RbScSiO4 (I-4) by r2SCAN -> in-plane strain for the best match to the Si(001) substrate without symmetry breaking 4.4 %, area of the smallest cell lattice-matched to silicon (001) to within 2% 133 Å², ε_misfit for the best simple lattice match to Si(001) without symmetry breaking 4.4 %, misfit strain for the best simple lattice match to Si(001) 4.4 %
Zn6P3N (P42/nmc) by r2SCAN -> in-plane strain for the best match to the Si(001) substrate without symmetry breaking 1.2 %, area of the smallest cell lattice-matched to silicon (001) to within 2% 59 Å², ε_misfit for the best simple lattice match to Si(001) without symmetry breaking 1.2 %, misfit strain for the best simple lattice match to Si(001) 1.2 %
SnGa4ZnBeGeP8 (P-421m) by r2SCAN -> in-plane strain for the best match to the Si(001) substrate without symmetry breaking 0.0 %, area of the smallest cell lattice-matched to silicon (001) to within 2% 30 Å², ε_misfit for the best simple lattice match to Si(001) without symmetry breaking 0.0 %, misfit strain for the best simple lattice match to Si(001) 0.0 %
Ta2Ga2CuLa2NaO12 (P42/n) by r2SCAN -> in-plane strain for the best match to the Si(001) substrate without symmetry breaking 0.0 %, area of the smallest cell lattice-matched to silicon (001) to within 2% 59 Å², ε_misfit for the best simple lattice match to Si(001) without symmetry breaking 0.0 %, misfit strain for the best simple lattice match to Si(001) 0.0 %
Ta2Ti2CuSr2NaO12 (P42/n) by r2SCAN -> in-plane strain for the best match to the Si(001) substrate without symmetry breaking 0.4 %, area of the smallest cell lattice-matched to silicon (001) to within 2% 59 Å², ε_misfit for the best simple lattice match to Si(001) without symmetry breaking 0.4 %, misfit strain for the best simple lattice match to Si(001) 0.4 %
BeZn2P2 (I-42d) by r2SCAN -> in-plane strain for the best match to the Si(001) substrate without symmetry breaking 2.1 %, ε_misfit for the best simple lattice match to Si(001) without symmetry breaking 2.1 %, misfit strain for the best simple lattice match to Si(001) 2.1 %